At the r2SCAN+rVV10 level, Lu₂In₃P₅ (Cmc2₁) shows a mean atomic volume of 26.8 A^3/atom.
At the r2SCAN+D4 level, the (110) Li₂CdGe surface (F4̄3m) shows a specific surface energy of 0.69 J m⁻².
At the a learned potential, on a structure that the potential relaxed and DFT didn't level, Nb₄C₃N (R3̄m) shows a MLIP-relaxed volume (no DFT relaxation) of 10.90 A^3/atom, a formation energy from a machine-learning potential on its own relaxed structure without DFT relaxation of -0.820 eV per atom and a MLIP energy above competing phases (MLIP-relaxed structure, no DFT relaxation) of 17 meV atom⁻¹.
According to r2SCAN+rVV10, Al₂HfSe₅ (P2₁/m) has a calculated direct gap Eg^dir of 0.78 eV.
According to DFT-r2SCAN, the (112) SrPb(SeO₄)₂ surface (I4̄) has a specific surface energy of 0.50 J m⁻².
At the DFT-r2SCAN level, the (011̄8) Co₅AlSi₂ surface (R3̄m) shows a workfunction of 4.80 eV.
According to DFT-HSE06, Li₃CaTeI₃ (Pm) has a calculated direct gap Eg^dir of 4.26 eV and a calculated band gap including spin-orbit coupling of 4.02 eV.
According to DFT-r2SCAN, K₃Tc₂O₄F₃ (I4/mmm) has an E_form of -2.20 eV per atom.
According to DFT-r2SCAN, HfPtIn (F4̄3m) has a mean atomic volume of 21.5 A^3/atom.
At the DFT-r2SCAN level, Ti₄C (R3m) shows a calculated density of 4.52 g/cm^3, a ΔE vs. competing phases of 28 meV atom⁻¹, an energy of cohesion of 5.69 eV per atom and a N(EF) of 0.63 per eV per atom.
According to r2SCAN+rVV10, iridium dioxide (P3̄m1) (remark: the magnetic order is undecided) has a magnetic moment per atom of 0.13 μB/atom.
At the DFT-r2SCAN level, the (210) surface of HfCoNi4 (F-43m) shows a specific surface energy of 2.54 J m⁻².